Simulation summary

Formula, Symmetry, Case, Functional, Remark, Result
amorphous InGaZnO4 bearing 6.9 OH groups per square nanometer, -, "Mg atom (bonded to 6 C, and to 2 O of the surface) of intact adsorbed MgCp2, surface concentration Γ = 0.86 nm⁻²", r2SCAN+rVV10, "one small patch, and a learned potential made the glass; the surface is metastable, as it has a lower form; partly dissociated, with a bond stretched by over 18%; a bond of the surface opens", length of the shortest magnesium–carbon bond 2.34 Å; maximum bond distance r_max(Mg–C) 2.56 Å; shortest adsorbate–surface Mg–O distance 2.00 Å; maximum Mg–O bond distance to the substrate 2.04 Å; perpendicular height above the outermost heavy atom of the adsorbate-free substrate 0.2 Å
Ir, Fm-3m, "step along [011] on the (100) surface, unreconstructed, one layer high", r2SCAN+rVV10 on rescaled PBEsol geometries, not checked against measurements; not converged with the slab's thickness or the k-mesh; fitted to a few narrow terraces, step interaction parameter A (E_int/L = A/w² for step length L and terrace width w) 323 meV Å
β-Si3N4(0001) with 6.0 NH2 and 6.0 NH per nm², -, "band of the symmetric N-H stretch of hydrogen-bonded NH2 bonded to Si (the higher in wavenumber of 2 such; 2 modes per cell) at the reacting site after the step N-MoF5* + N2H4 → N-MoF4(NHNH2)* + HF (earlier: MoF6 binds at N-H and loses F as HF; one surface proton had also moved), 1.5 nm² cell", DFT (PBEsol), the product may have lower forms, mean bond distance of the stretching bonds 1.023 Å
a free-standing (100) film of 6 cation layers cut from monoclinic (P21/c) HfO2, -, with 1 × (O replaced by NH) on each face per 27 Å² cell, r2SCAN+rVV10, not checked against measurements; sensitive to the arrangement of H; the k-mesh can miss a band edge, mean ionization potential (IP) of the top and bottom surfaces 6.17 eV; mean of the top- and bottom-surface EAs 1.92 eV; calculated bandgap (counting any surface states) 4.25 eV